Computed values

Task: estimate the rev-vdW-DF2 result for an ordered monolayer of the thiol C11H22S (R-SH → RS* + ½ H2, R = undec-10-enyl) on bare Au(111) substrate (grafting density 5.49 molecules/nm², 2 per simulation cell) (remark: not checked against measurements; without the metal adatoms that real thiolates bind; without the herringbone reconstruction).
Answer: average reaction energy per adsorbate (uncoated surface and gas as reference, negative = favourable) -1.24 eV and ΔE<sub>rxn</sub> per unit area (vs uncoated surface + gas, negative if exothermic) -6.8 eV/nm²

Task: estimate the optB88-vdW on rev-vdW-DF2 geometries result for an ordered monolayer of the carboxylic acid C7H5F9O2 (R-COOH → RCOO* + ½ H2, R = 1H,1H,2H,2H-perfluorohexyl) on bare Ag(111) substrate (grafting density 2.32 molecules/nm², 1 per simulation cell) (remark: not checked against measurements).
Answer: average reaction energy per adsorbate (uncoated surface and gas as reference, negative = favourable) -1.02 eV

Q: What does optB88-vdW on rev-vdW-DF2 geometries give for an ordered monolayer of the carboxylic acid C7HF5O2 (R-COOH → RCOO* + ½ H2, R = pentafluorophenyl) on bare Ir(111) (3.93 molecules per nm², 2 per cell) (remark: not checked against measurements; a thicker slab probably binds a little more strongly)?
A: The average reaction energy per adsorbate (uncoated surface and gas as reference, negative = favourable) is -1.55 eV.

Task: estimate the r2SCAN+rVV10 on rev-vdW-DF2 geometries result for an ordered monolayer of the alcohol C18H38O (R-OH → RO* + H*, R = octadecyl, H* on a surface anion) on bare rutile TiO2(110) (5.23 molecules per nm², 2 per cell) (remark: not checked against measurements; sensitive to the slab's thickness; not every molecule is bonded to the surface; protons moved, so the layer isn't quite the equation's product).
Answer: average reaction energy per adsorbate (uncoated surface and gas as reference, negative = favourable) -2.36 eV